Simulation summary

Pb at the bcc Mo Σ5 (310)[001] symmetric tilt GB (0.78 nm² per solute atom) was studied in GGA-PBEsol (remark: only its sign in r2SCAN was checked against measurements), where its Rice-Wang change in the work of separation per solute atom (negative if embrittling) (solute at its most stable site on either fracture surface) equals -2.98 eV.